We ran PBE on ordered Hf0.25Zr0.75S2 [No. 1] and found that its lattice constant a is 6.173 Å, its lattice constant b is 6.387 Å, its lattice constant c is 6.417 Å, its density is 4.720 g/cm³, its mean distance to the nearest neighbour is 2.544 Å and its shortest distance from Zr to its first shell of neighbours is 2.496 Å.
When CdI2-type hafnium disulfide ((0001)-plane biaxial strain: -3.6%, cell clamped out of plane) is calculated with GW (G0W0@PBE), the calculated smallest direct gap is 2.347 eV.
We ran rev-vdW-DF2 on lead bromide (PbBr2) [No. 64] ((001)-plane biaxial strain: +3%, cell clamped out of plane) and found that its energy relative to the unstrained cell is 6.804 meV/atom and its mean in-plane stress, positive in tension is 1.022 GPa.
We ran PET-OMat-S+D3(BJ) (machine-learned potential) on GaAlPSb [Pmm2] and found that its formation energy is -0.22 eV per atom.
We ran PBEsol on SnHfO4 [No. 65] (under biaxial strain of +3% in the (001) plane) and found that its lattice constant a is 6.977 Å, its lattice constant b is 7.029 Å, its lattice constant c is 3.140 Å, its density is 7.790 g/cm³, its mean distance to the nearest neighbour is 2.078 Å and its shortest distance from Sn to its first shell of neighbours is 2.086 Å.
When ZrTi4N5 [R-3m] is calculated with GFN1-xTB (tight binding), the elastic constant C44 is 115.0 GPa.
We ran PBE on CsCl-type RuTa (remark: doubtful: the cell is unstable against strain in DFT) and found that its elastic constant C11 is 124.0 GPa, its elastic constant C12 is 319.6 GPa and its elastic constant C44 is 82.39 GPa.
When vacancy-ordered double perovskite cesium hexachloroplatinate (under biaxial strain of +0.75% in the (001) plane) is calculated with PBEsol (remark: doubtful), the hole mass (harmonic mean over directions) is 3.237 m_e.
We ran PET-OMat-S (machine-learned potential) on NiCo2FeB2 [No. 42] (under biaxial strain of -1% in the (100) plane) and found that its volume is 8.7 Å³ per atom.
We ran HSE06@PBE on Hf2ZrBa3O9 [No. 123] and found that its calculated band gap is 5.22 eV.
When ordered Hf0.5Zr0.5C [No. 123] (in the unit cell of HfTiC2) is calculated with r2SCAN, the density of states within about 0.2 eV of the Fermi level is 0.118 states/eV per atom, the shear modulus (Hill average) is 231.8 GPa, the Young's modulus (Hill average) is 574.5 GPa, the elastic constant C11 is 656.6 GPa, the elastic constant C12 is 274.6 GPa and the elastic constant C13 is 163.4 GPa.
When Cs3P [No. 225] (under an applied pressure of 2 GPa) is calculated with HSE06, the calculated smallest direct gap is 1.763 eV.
We ran PBEsol on GeSiCSn [No. 156] (remark: doubtful: it includes the strain energy of another functional's geometry) and found that its formation energy is 0.46 eV per atom.
We ran GW (G0W0@PBE) on ZrOTe [No. 216] and found that its calculated band gap is 0.79 eV.
We ran PBEsol on Cr4AlSnC2 [P-6m2] and found that its magnetic moment is 0.12 μB per atom.
We ran SevenNet-0 (machine-learned potential) on AlMn2SmAs [No. 107] and found that its volume is 17.1 Å³ per atom.
When Ba3Mo2O7 [I4/mmm] (-1% biaxial strain in the (110) plane) is calculated with PET-OMAD-S (machine-learned potential), the volume is 14.1 Å³ per atom.
We ran rev-vdW-DF2 on face-centered cubic titanium and found that its elastic constant C44 is 55.71 GPa.
We ran LDA on a freestanding sheet of SnHf2S6 and found that its ionization energy is 6.61 eV.
We ran r2SCAN on zinc-blende InSb [F-43m] (-1.5% biaxial strain in the (001) plane) and found that its lowest optical phonon at the zone centre (negative if imaginary) is 177.2 cm⁻¹.
When wurtzite gallium phosphide is calculated with LDA, the electron effective mass is 0.17 electron masses. In experiments on GaP (F-43m), the electron mass is 0.34 m_e (300 K, optical).
When ordered InAs0.6Sb0.4 [No. 44] is calculated with SevenNet-0 (machine-learned potential), the shear modulus (Hill average) is 13.52 GPa and the Young's modulus (Hill average) is 36.38 GPa.
When a freestanding sheet of MoSTe (biaxial in-plane strain ε = +1%) is calculated with PBE (remark: doubtful), the electron affinity is 3.51 eV.
When bismuth antimonate (BiSbO4) [No. 65] (under biaxial strain of -0.8% in the (001) plane) is calculated with HSE06@PBE, the calculated band gap is 1.86 eV.